First-principles data

At the GGA-PBE level, Zn2Cd2SSeTe2 in Pmm2 (remark: doubtful) shows a directionally averaged hole effective mass (harmonic mean) of 0.153 m₀.
According to GGA-PBEsol, Li2CuVS4 in P-42m (remark: doubtful) has a directionally averaged hole effective mass (harmonic mean) of 1.619 m₀.
According to LDA, In3Al2As4P in P1 has a directionally averaged hole effective mass (harmonic mean) of 0.091 m₀.
At the r²SCAN level, a sheet of orthorhombic GeS in Pnma (3 layers) (remark: doubtful) shows a directionally averaged hole effective mass (harmonic mean) of 0.436 m₀.
According to r²SCAN, Tl2Ga2SeS3 in Pma2 has a directionally averaged hole effective mass (harmonic mean) of 0.582 m₀.
At the PBE+D3(BJ) level, a free-standing 2D crystal of InTe in R3m (3-layer) shows a directionally averaged hole effective mass (harmonic mean) of 0.902 m₀.
According to PBE+D3(BJ), a free-standing 2D crystal of InGaTe2 in P6_3mc (3-layer) has a directionally averaged hole effective mass (harmonic mean) of 0.904 m₀.
At the GGA-PBEsol level, high quartz (SiO2) (remark: doubtful) shows a directionally averaged hole effective mass (harmonic mean) of 2.971 m₀.
At the GGA-PBE level, Ge2SnSi3N8 in Pm (remark: doubtful) shows a directionally averaged hole effective mass (harmonic mean) of 2.768 m₀.
According to GGA-PBEsol, MgHfAs2 in I-42d has a directionally averaged hole effective mass (harmonic mean) of 1.232 m₀, a G_Hill of 10.62 GPa, a VRH Young's modulus of 29.99 GPa, an elastic stiffness coefficient c11 of 69.58 GPa, an elastic stiffness coefficient c12 of 49.76 GPa and an elastic stiffness coefficient c13 of 51.91 GPa.
At the LDA level, ScCl3 in R-3 shows a directionally averaged hole effective mass (harmonic mean) of 1.380 m₀.
According to GGA-PBE, Al12P9Sb2As in Cm has a directionally averaged hole effective mass (harmonic mean) of 0.303 m₀ and an excess enthalpy over a mechanical mixture of R3m Al4P3As and R3m Al4P3Sb of -0.806 meV per atom.